Simulation summary

Crystal & System & Functional & d$_{min}$(Si–Si) [Å] & Si-Si bond length (max) [Å] \\
\hline
Si(100)-(2×1) with every dimer capped by one OH and one H, the OH groups aligned on one side of the row & surface Si atom (bonded to 4 Si; 2.8 Å below the surface's top heavy atom; one of 8 alike) & r2SCAN+rVV10 & 2.35 & 2.37 \\